Simulation summary

Calculations on Co<sub>Pt</sub> (site 2 of 4) in Zr<sub>2</sub>Pt<sub>9</sub>Sn (#123) (1-in-18 replacement) with r²SCAN+rVV10 yield a D(E) averaged from about 0.4 eV below to about 0.4 eV above E<sub>F</sub> of 0.259 states/eV per atom, a spin polarisation near the Fermi level of -35.10 %, a total spin moment per cell of 1.284 μ_B and a maximum spin magnetic moment on a single atom of 1.613 μ_B.
With HSE06, we obtain for ordered Cd<sub>0.6</sub>Zn<sub>0.4</sub>Se<sub>0.4</sub>Te<sub>0.6</sub>(11-20) surface (#160) (8.7 Å thick) an E<sub>vac</sub> − E<sub>VBM</sub> of 5.94 eV.
With r²SCAN+D3(BJ), we obtain for AsNF2 (Cmc21) a mean atomic volume of 14.9 Å³ per atom.
With PET-OMat-S (machine-learned potential), we obtain for FeCo2Ni2 (I4mm) (remark: without LO-TO splitting) a highest phonon wavenumber at q = 0 (without LO–TO splitting) of 279 1/cm.
Calculations on Br<sub>Te</sub> (6-fold site) in Bi<sub>3</sub>Te<sub>2</sub>S (#164) (1-in-12 replacement) with r²SCAN+D3(BJ) yield a unit-cell parameter a of 4.341 Å, a c-axis lattice parameter of 23.69 Å, a mean distance between the dopant and its 6 nearest neighbours of 3.301 Å and a relative change in volume per atom of 0.409 %.
Calculations on the (11-20) surface of Cu3Sn (P63/mmc) (8.2 Å film) with LDA (remark: doubtful: it includes the strain energy of another functional's geometry) yield an E<sub>surf</sub> of 1.63 J m-2.
With PBE0@PBE, we obtain for CdI2-type HfS<sub>2</sub> a theoretical band gap E<sub>g</sub> of 2.62 eV. When it is measured, the band gap is 1.9 eV.
With r²SCAN, we obtain for a neutral N vacancy (site 3 of 8) in Ti3Mo4RuN8 (Cm) (32-atom cell) an average outward displacement of the defect's nearest neighbors of 0.021 Å and a maximum host-atom displacement of 0.112 Å.
Calculations on Mn<sub>Fe</sub> (next to 2 Al and 12 Fe) in Fe<sub>3</sub>Al (#123) (1-in-24 replacement) with PBEsol (remark: doubtful: it relaxed to a cell whose proportions differ from the given one's by over 8%) yield a substitutional energy of 0.03 eV.
Calculations on Al<sub>In</sub> (site 1 of 2) in In<sub>2</sub>SnS<sub>5</sub> (#1) (1-in-8 replacement) with TM (remark: doubtful: it includes the strain energy of another functional's geometry) yield a substitutional energy of -1.19 eV.
Calculations on a neutral Sb vacancy in RbMgSb (P4/nmm) (48-atom cell) with EV93 (remark: doubtful: the moment doesn't fit the electron count, so bands are partly filled on this k-mesh) yield a total spin moment per cell of 0.740 μ_B and a maximum spin magnetic moment on a single atom of 0.013 μ_B.
Calculations on neutral Ag<sub>P</sub> in RhAgP<sub>2</sub>O<sub>8</sub> (#2) (36-atom supercell, elemental reference states) with HSE06 (remark: doubtful: it includes the strain energy of another functional's geometry) yield an energy of formation of 11.90 eV.
With HSE06, we obtain for ordered Co<sub>3</sub>Ga<sub>2</sub>Sn<sub>0.5</sub>Ge<sub>1.5</sub> (#5) (remark: doubtful: it includes the strain energy of another functional's geometry) a heat of formation of 0.06 eV atom⁻¹.
With MS-PBEl, we obtain for ScZr<sub>3</sub>In<sub>3</sub>(0001) surface (#176) (12.2 Å thick) an electron work function of 3.79 eV.
With PBEsol, we obtain for Fe<sub>3</sub>Ni<sub>5</sub>(11-20) surface (#160) (6.2 Å thick) a mean nearest-neighbour (NN) spacing of 2.370 Å, a slab thickness between the outermost nuclei of 5.070 Å and a shortest interatomic contact of 2.327 Å.
With PBEsol, we obtain for a (010) film of Cu3GeO4 (about 11 Å thick (on the ordered crystal's own axes), with Se for the outermost O) (remark: doubtful) a D(E) averaged from about 0.2 eV below to about 0.2 eV above E<sub>F</sub> of 0.348 states/eV per atom.
With r²SCAN, we obtain for neutral Zr<sub>Hf</sub> in HfZr<sub>2</sub>CrN<sub>4</sub> (#119) (32-atom simulation cell) an average outward displacement of the defect's nearest neighbors of 0.027 Å and a maximum host-atom displacement of 0.027 Å.
Calculations on PtSe (#84) with SCAN (remark: doubtful: it includes the strain energy of another functional's geometry) yield a heat of formation of -0.39 eV atom⁻¹.
Calculations on a neutral Rh-on-Ga antisite in Mg3RhPd2Ga3 (P-62m) (27-atom cell, from the pure elements) with MS0 (remark: doubtful: it includes the strain energy of another functional's geometry) yield an energy of formation of 0.95 eV.
Calculations on the (010) surface of Ag3GaAl2 (Pmmn) (4.4 Å film) with LDA (remark: doubtful) yield an electron work function of 4.58 eV.
Calculations on AcIrCoO6 (P312) with HSE06 yield a maximum spin magnetic moment on a single atom of 1.526 μ_B.
With vdW-DF2, we obtain for a 2D sheet of TaSn<sub>2</sub>S<sub>4</sub>Se<sub>2</sub> a D(E) averaged from about 0.4 eV below to about 0.4 eV above E<sub>F</sub> of 0.285 states/eV per atom.
Calculations on CrFeCo<sub>2</sub> (#12) with PBEsol yield a mean atomic volume of 10.2 Å³ per atom.
With PBEsol, we obtain for CaCu<sub>6</sub>Sb<sub>4</sub> (#143) a D(E) averaged from about 0.4 eV below to about 0.4 eV above E<sub>F</sub> of 0.370 states/eV per atom.